When Be on the Ga site in cubic ordered Ga0.875Al0.125As in F-43m (ordered alloy, Wyckoff position 4a, coordinated by 4 As at an average distance of 2.46 Å) is calculated with r2SCAN with HSE06 band edges + a hydrogenic model with r2SCAN's band mass (remark: spin-orbit coupling matters here, and is left out; this method missed its lab check), the (0/-1) thermodynamic transition level above the valence band edge is 0.04 eV and the (0/-1) thermodynamic transition level below the conduction band edge is 1.45 eV.

When N on the O site in rhombohedral perovskite lanthanum aluminum oxide (total magnetization (μB): 0 for q = +3, 1 for q = +2, metastable minimum for q = +2) is calculated with HSE06 (remark: it has rearranged away from the named sites; one charge is never the lowest (negative U)), the (+3/+2) thermodynamic transition level above the valence band edge is 4.40 eV and the (+3/+2) thermodynamic transition level below the conduction band edge is 1.07 eV.